DFT results

crystal  space group  functional  E_f [eV per atom]
Ca4CdIn3  I4/mmm  r2SCAN  -0.54
Sc3AsS2  Immm  r2SCAN  -1.96
Ag2TeO3  P21/c  r2SCAN  -0.64
MoP2  Cmc21  r2SCAN+rVV10  -0.58
Li4MgAu  P3m1  r2SCAN  -0.27
YWC2  Pnma  r2SCAN  -0.38
IrGeAs  Pmn21  r2SCAN  -0.41
Zn4BeS5  I-4m2  HSE06  -0.99
ordered Cd0.25Zn0.75Se  P-43m  HSEsol  -0.82
GdY3V4O16  C222  r2SCAN+U  -3.21
GdSnTe  P4/nmm  r2SCAN  -1.10
Tb2Fe5Co12  R-3m  r2SCAN  -0.09